DFT results

When a surface Al atom (bonded to 3 O, and to Cl of the adsorbate; 1.7 Å below the adsorbate-free surface's top heavy atom) beside reacted SiH2Cl2 (split into ClH3OSi (with OH from the slab, with no bond to the surface) and Cl (on Al)) on hydroxyl-terminated alpha-Al2O3(0001) with 5.1 terminal and 5.1 bridging OH groups per square nanometer (coverage 0.73 × 10¹⁴ cm⁻²) is calculated with r2SCAN ΔSCF on r2SCAN+rVV10 geometries (remark: its lab check passed, but had no case like this; other products may be lower), the Al 2p3/2 core-level shift with respect to the substrate line is 0.05 eV, the Al 2p3/2 core-level shift excluding final-state screening, relative to the same line of the substrate is -0.16 eV and the final-state contribution to the Al 2p3/2 core-level shift relative to the substrate peak is 0.21 eV.